Computed values

In$_2$ScNaF$_6$ (Fm$\bar{3}$m, No. 225) by r2SCAN+rVV10 => E$_f$ -3.02 eV/atom